Computed values

Calculations on GB diffusion of Ti in the Σ5 (210)[001] symmetric tilt GB of fcc Al with r2SCAN meta-GGA (remark: this method missed its lab check) yield an energy of the substitutional Ti above the most stable state of Ti there of 0.00 eV, an energy of the pair of substitutional Ti and a vacancy on Al sites above the most stable state of Ti there of 0.31 eV and an energy of the Ti interstitial or interstitialcy above the most stable state of Ti there of 0.27 eV.
With r2SCAN meta-GGA, we obtain for Ti diffusion along the Σ17 (530)[001] symmetric tilt grain boundary in bcc Mo (remark: this method missed its lab check) an energy of the substitutional Ti above the most stable state of Ti there of 0.00 eV, an energy of the pair of substitutional Ti and a vacancy on Mo sites above the most stable state of Ti there of 1.24 eV and an energy of the Ti interstitial or interstitialcy above the most stable state of Ti there of 1.48 eV.